Simulation summary

When a Zn atom (bonded to 4 O; to 5 O without the defect; 3.63 Å from the defect) at interstitial H (charge -1; as a hydroxyl; nearest metals Zn at 2.6 Å, In at 2.6 Å, Zn at 3.0 Å, In at 3.0 Å and In at 3.2 Å) in a-InGaZnO (In:Ga:Zn = 5:1:3) is calculated with r2SCAN (remark: such values missed their lab check; a learned potential made the glass; it may ionize in a larger cell; metals trap two of the electrons, and in HSE06 such forms are almost never as stable as charge +1; includes a lasting rearrangement of the glass), the QCC C_Q for Zn-67 is 28.8 MHz and the ηQ is 0.32.
When a Zn atom (bonded to 4 O at 1.91 to 2.13 Å) in amorphous In-Zn oxide (In:Zn = 1:3) (defect-free, quenched sample 3) is calculated with HSE06 on r2SCAN geometries (remark: such values missed their lab check; a learned potential made the glass), the QCC C_Q for Zn-67 is 20.9 MHz.
When a Zn atom (bonded to 4 O; to 5 O without the defect; 2.09 Å from the defect) at an O vacancy (charge +2; the missing O was bonded to 3 In and 1 Zn; nearest metals Zn at 2.1 Å, In at 2.4 Å, In at 2.7 Å, In at 2.8 Å and Ga at 3.2 Å) in amorphous In-Ga-Zn oxide (In:Ga:Zn = 4:1:1) is calculated with r2SCAN (remark: such values missed their lab check; a learned potential made the glass; includes a lasting rearrangement of the glass), the QCC C_Q for Zn-67 is 19.7 MHz and the ηQ is 0.74.
When a Zn atom (bonded to 4 O; 2.28 Å from the defect) at interstitial H (charge -1; as a hydroxyl; nearest metals Zn at 2.3 Å, Ga at 2.3 Å, Zn at 2.6 Å, Zn at 2.7 Å and In at 2.7 Å) in a-InGaZnO (In:Ga:Zn = 4:2:3) is calculated with LAK on r2SCAN geometries (remark: such values missed their lab check; a learned potential made the glass; metals trap two of the electrons, and in HSE06 such forms are almost never as stable as charge +1), the QCC C_Q for Zn-67 is 31.7 MHz.
We ran r2SCAN on a Zn atom (bonded to 4 O; 3.53 Å from the defect) at an O vacancy (charge 0; the missing O was bonded to 1 In and 3 Zn; nearest metals Zn at 1.6 Å, Zn at 1.7 Å, In at 2.2 Å, Zn at 2.6 Å and Zn at 3.1 Å) in amorphous ternary oxide containing indium and zinc in a mole ratio of 1 to 5 (remark: such values missed their lab check; a learned potential made the glass) and found that its QCC C_Q for Zn-67 is 14.6 MHz and its ηQ is 0.27.
When a Zn atom (bonded to 4 O at 1.90 to 2.04 Å) in a-InGaZnO (In:Ga:Zn = 2:1:3) (undefected host, quenched structure no. 2) is calculated with r2SCAN with semicore states (remark: such values missed their lab check; a learned potential made the glass), the QCC C_Q for Zn-67 is -17.4 MHz.
We ran LAK on r2SCAN geometries on a Zn atom (bonded to 4 O; 2.49 Å from the defect) at interstitial H (charge -1; as a hydroxyl; nearest metals Zn at 2.4 Å, Zn at 2.4 Å, Zn at 2.5 Å, In at 2.7 Å and In at 3.0 Å) in amorphous ternary oxide containing indium and zinc in a mole ratio of 1 to 1 (remark: such values missed their lab check; a learned potential made the glass; it may ionize in a larger cell; metals trap two of the electrons, and in HSE06 such forms are almost never as stable as charge +1) and found that its QCC C_Q for Zn-67 is 18.1 MHz.
We ran r2SCAN with semicore states on a Zn atom (bonded to 4 O at 1.94 to 2.02 Å) in InGaZnO4 in the amorphous phase (undefected host, quenched structure no. 5) (remark: such values missed their lab check; a learned potential made the glass; the sign means little, as η is near 1) and found that its QCC C_Q for Zn-67 is 18.3 MHz.
When a Zn atom (neighbours O at 1.92 and 1.93 Å; H at 1.64 and 1.65 Å; nearest metal In at 2.85 Å; 1.54 Å from the defect) at an O vacancy holding two H (charge 0; as two H on metals; the missing O was bonded to 1 In, 1 Ga and 1 Zn; nearest metals Zn at 1.5 Å, Ga at 2.0 Å, In at 2.2 Å, Ga at 2.8 Å and Zn at 3.7 Å) in amorphous In-Ga-Zn oxide (In:Ga:Zn = 2:1:1) is calculated with LAK on r2SCAN geometries (remark: such values missed their lab check; a learned potential made the glass; the sign means little, as η is near 1), the QCC C_Q for Zn-67 is 20.7 MHz and the ηQ is 0.99.
When a Zn atom (bonded to 4 O at 1.87 to 2.10 Å) in amorphous Ga-Zn oxide (Ga:Zn = 1:1) (defect-free, quenched sample 2) is calculated with r2SCAN with semicore states (remark: such values missed their lab check; a learned potential made the glass), the QCC C_Q for Zn-67 is -32.5 MHz.
We ran r2SCAN on a Zn atom (bonded to 5 O; to 4 O without the defect; 2.61 Å from the defect) at interstitial H (charge -1; as a hydroxyl; nearest metals In at 2.5 Å, In at 2.6 Å, Zn at 2.6 Å, Zn at 2.7 Å and In at 2.9 Å) in amorphous In-Ga-Zn oxide (In:Ga:Zn = 5:1:6) (remark: such values missed their lab check; a learned potential made the glass; it may ionize in a larger cell; metals trap two of the electrons, and in HSE06 such forms are almost never as stable as charge +1; includes a lasting rearrangement of the glass) and found that its QCC C_Q for Zn-67 is 18.7 MHz and its ηQ is 0.34.
When a Zn atom (bonded to 5 O; 3.94 Å from the defect) at interstitial H (charge -1; as H on metal; nearest metals Ga at 1.5 Å, Ga at 2.3 Å, Zn at 2.5 Å, Zn at 3.0 Å and Ga at 3.1 Å) in a-InGaZnO (In:Ga:Zn = 1:1:4) is calculated with LAK on r2SCAN geometries (remark: such values missed their lab check; a learned potential made the glass; usually not the lowest form at this charge), the QCC C_Q for Zn-67 is 15.4 MHz.
We ran r2SCAN on a Zn atom (bonded to 3 O and 1 H; to 4 O without the defect; 1.75 Å from the defect) at interstitial H (charge -1; as H on metal; nearest metals Zn at 1.6 Å, Zn at 1.7 Å, Zn at 2.2 Å, Zn at 2.8 Å and Zn at 3.2 Å) in amorphous ternary oxide containing gallium and zinc in a mole ratio of 1 to 5 (remark: such values missed their lab check; a learned potential made the glass; usually not the lowest form at this charge; includes a lasting rearrangement of the glass) and found that its QCC C_Q for Zn-67 is 21.8 MHz and its ηQ is 0.46.
When a Zn atom (bonded to 4 O; 3.98 Å from the defect) at interstitial H (charge -1; as a hydroxyl; nearest metals Ga at 2.3 Å, Zn at 2.4 Å, Ga at 2.7 Å, Ga at 2.8 Å and Zn at 2.9 Å) in amorphous ternary oxide containing gallium and zinc in a mole ratio of 1 to 2 is calculated with HSE06 on r2SCAN geometries (remark: such values missed their lab check; a learned potential made the glass; metals trap two of the electrons, and in HSE06 such forms are almost never as stable as charge +1), the QCC C_Q for Zn-67 is 16.3 MHz.
When a Zn atom (bonded to 4 O; 3.44 Å from the defect) at interstitial H (charge -1; as a hydroxyl; nearest metals In at 2.5 Å, In at 2.6 Å, In at 2.8 Å, In at 2.8 Å and Zn at 3.4 Å) in a-InGaZnO (In:Ga:Zn = 10:1:1) is calculated with r2SCAN (remark: such values missed their lab check; a learned potential made the glass; it may ionize in a larger cell; metals trap two of the electrons, and in HSE06 such forms are almost never as stable as charge +1; the sign means little, as η is near 1), the QCC C_Q for Zn-67 is -17.4 MHz and the ηQ is 0.91.
We ran HSE06 on r2SCAN geometries on a Zn atom (neighbours O at 1.83, 1.91 and 2.20 Å; H at 1.65 Å; nearest metal Ga at 2.74 Å; 1.65 Å from the defect) at an O vacancy holding one H (charge +1; as H on metal; the missing O was bonded to 1 In and 3 Zn; nearest metals Zn at 1.8 Å, In at 2.1 Å, Zn at 2.3 Å, Zn at 2.5 Å and Zn at 3.6 Å) in a-InGaZnO (In:Ga:Zn = 1:1:2) (remark: such values missed their lab check; a learned potential made the glass) and found that its QCC C_Q for Zn-67 is 34.2 MHz and its ηQ is 0.80.
We ran r2SCAN on a Zn atom (bonded to 4 O; 3.50 Å from the defect) at interstitial H (charge -1; as H on metal; nearest metals In at 1.9 Å, In at 2.0 Å, Zn at 3.1 Å, Zn at 3.3 Å and Zn at 3.5 Å) in a-InGaZnO (In:Ga:Zn = 2:1:2) (remark: such values missed their lab check; a learned potential made the glass; usually not the lowest form at this charge; includes a lasting rearrangement of the glass) and found that its QCC C_Q for Zn-67 is -22.8 MHz and its ηQ is 0.79.
We ran LAK on r2SCAN geometries on a Zn atom (bonded to 4 O at 1.92 to 2.29 Å) in amorphous In-Ga-Zn oxide (In:Ga:Zn = 3:1:2) (defect-free, quenched sample 4) (remark: such values missed their lab check; a learned potential made the glass) and found that its QCC C_Q for Zn-67 is 35.2 MHz.
We ran r2SCAN on a Zn atom (bonded to 4 O at 1.90 to 2.02 Å) in a-InGaZnO (In:Ga:Zn = 2:2:1) (undefected host, quenched structure no. 5) (remark: such values missed their lab check; a learned potential made the glass) and found that its QCC C_Q for Zn-67 is -13.8 MHz and its ηQ is 0.52.
When a Zn atom (bonded to 4 O at 1.95 to 2.11 Å) in amorphous ternary oxide containing indium and zinc in a mole ratio of 1 to 2 (undefected host, quenched structure no. 1) is calculated with LAK on r2SCAN geometries (remark: such values missed their lab check; a learned potential made the glass), the QCC C_Q for Zn-67 is 22.3 MHz.
We ran HSE06 on r2SCAN geometries on a Zn atom (bonded to 4 O; 3.80 Å from the defect) at an O vacancy (charge +2; the missing O was bonded to 1 In, 1 Ga and 1 Zn; nearest metals Zn at 2.4 Å, In at 2.5 Å, Ga at 2.8 Å, Zn at 3.1 Å and Zn at 3.3 Å) in a-InGaZnO (In:Ga:Zn = 1:3:2) (remark: such values missed their lab check; a learned potential made the glass) and found that its QCC C_Q for Zn-67 is -17.6 MHz.
We ran LAK on r2SCAN geometries on a Zn atom (bonded to 4 O; 3.79 Å from the defect) at an O vacancy (charge 0; the missing O was bonded to 1 Ga and 2 Zn; nearest metals Ga at 1.5 Å, Zn at 1.6 Å, Zn at 2.6 Å, Ga at 2.9 Å and Zn at 3.7 Å) in a-InGaZnO (In:Ga:Zn = 1:3:6) (remark: such values missed their lab check; a learned potential made the glass; includes a lasting rearrangement of the glass; the sign means little, as η is near 1) and found that its QCC C_Q for Zn-67 is 39.3 MHz.